Calculated properties

r2SCAN+rVV10 gives R-3m CuAlO2(11-20) on P41212 SiO2(101) a shortest film–substrate distance of 1.67 Å.

r2SCAN+rVV10 gives the LaLuO3(100) [Pnma]/Fe(110) [Im-3m] interface (remark: this method missed its lab check) a static dielectric constant κ of the film's parent bulk crystal perpendicular to the interface of 25.0 and an ion-clamped dielectric constant of the film's bulk crystal perpendicular to the film plane of 4.44.

r2SCAN+rVV10 gives the MgAl2O4(100) [Fd-3m]/Fe(100) [Im-3m] interface (remark: an idealized interface; this method failed its lab check) a relaxed-ion inverse interface capacitance of 0.1 m²/F and an additional equivalent oxide thickness (EOT) including ionic relaxation of 0.0 Å.

r2SCAN+rVV10 predicts that the TaN(100) [Fm-3m]/Cu2CdSiTe4(001) [I-42m] interface (remark: this method failed a lab check: work of separation) has a work of separation of 0.93 J/m².

r2SCAN+rVV10 gives Pmmn Cu3Al(100) on R-3m Tl2O(0001) (remark: this method failed a lab check: work of separation) a work of separation of 0.85 J/m².

r2SCAN+rVV10 predicts that Fm-3m GdSb(100) on Fd-3m Ag2MoO4(110) (remark: this method failed a lab check: work of separation) has a work of separation of 1.45 J/m².

r2SCAN+rVV10 with HSE06 band edges predicts that a film of BaSiN2(010) [Cmce] on CeO2(110) [Fm-3m] has a valence band step from the substrate to the film of 2.15 eV and a conduction band step from the substrate to the film of 2.81 eV.

r2SCAN+rVV10 with HSE06 band edges gives Pnma Cr3C2(101) on P-62m SrAs(10-10) (remark: this method failed a lab check: a barrier's change between two metals on one substrate) an n-type Schottky barrier height of -0.05 eV and a p-type Schottky barrier height of 0.62 eV.

r2SCAN+rVV10 gives Pbcn Mo2C(101) on C2/c Y2SiO5(10-1) (remark: this method failed a lab check: work of separation) a work of separation of 1.96 J/m².

r2SCAN+rVV10 gives P63/mmc Ti(10-10) on Pnma PdGe(011) a work of separation of 3.39 J/m², a shortest film–substrate distance of 2.46 Å and a junction contact potential of -0.66 eV.

r2SCAN gives C54-TiSi2(311)/Si(111) interface with Co substituted for Ti (1.3×10¹⁴ per cm²) (remark: another sort of site lies lower; an idealized interface; this method failed its lab check) an electron Schottky barrier height shift, doped minus undoped of 0.05 eV.

r2SCAN+rVV10 gives the CdZnTe2(100) [P-4m2] [zincblende (110)]/HgCdTe2(112) [P-4m2] [zincblende (110)] interface, lattice match 4 a work of separation of 0.72 J/m², a shortest cross-interface distance d_min of 2.64 Å and a potential step due to the interface dipole of 0.15 eV.